Computed values

Within PBEsol, Ga9ScY2 (space group P4/mmm, no. 123) is found to have a DOS near E_F (about ±0.4 eV) of 0.370 states/eV per atom.
Within r²SCAN, As substituting for S (site 2 of 3) in Sr2ZnS3 (space group Pnma) (1 in 24) is found to have a substitution energy E_sub of 3.19 eV.